When hexagonal TaCu2 [No. 191] is calculated with HSE, the incompressibility is 176 GPa.
When L10 titanium aluminide is calculated with HSE, the V/N is 16.0 Å³/atom.
We ran r²SCAN on trigonal SnTaAsO6 [No. 149] and found that its effective mass of electrons is 0.86 m0.
We ran rSCAN on tetragonal CaY2InO [No. 123] and found that its ΔH_f is -1.62 eV/atom.